DFT results

[DFT-PBEsol] Hf2SnGeO8 (C2/m, No. 12): electron effective mass = 0.36 m_e